According to r2SCAN, LaCo (P63/mmc) has a density of states within about 0.4 eV of the Fermi level of 0.603 states/eV per atom, a spin polarisation near the Fermi level of 11.80 % and a largest spin moment on one atom of 1.088 μB.
According to LDA, NbS2 (R3m) has a formation energy of -1.24 eV per atom. In experiments on NbS2 (phase not stated), the formation enthalpy is -356 kJ/mol, or -1.23 eV/atom (298.15 K).
At the HSE06 level, Nb5RuSiGe (Pmm2) (1/1 SL) shows a formation energy of -0.54 eV per atom.
At the HSE12s level, InAl2NP2 (P3m1) shows a median energy of the optical transitions of 5.778 eV.